DFT results

1. interstitial F at the metastable form of the coincidence interface of C54 TiSi2(001) with N-terminated wurtzite AlN(000-1), solute coverage of one atom per 0.79 nm², surface unit cells matched 4:9, relative rotation 0.1°, 2.5% and 1.9% strain on AlN, a < b < c setting: RPBE (remark: the same calculation in r2SCAN missed its lab check; an idealized interface, with no sites tried inside the AlN; the clean interface may be only metastable; a lower, rearranged form on a fracture surface isn't counted; the conductor would break within itself first) ΔW_sep per solute atom (Rice-Wang), solute on the TiSi2 fracture surface, negative for embrittlement -1.20 eV
2. P substituting for Co at the coincidence interface of Si-terminated CoSi2(111) with Ru(0001), solute coverage 1 atom per 0.86 nm², 7:13 coincidence cell, 5.2° rotation, Ru strained 2% and 2%: PBEsol (remark: the same calculation in r2SCAN missed its lab check; an idealized interface, with no sites tried inside the Ru; the conductor would break within itself first) ΔW_sep per solute atom (Rice-Wang), solute on the CoSi2 fracture surface, negative for embrittlement -0.83 eV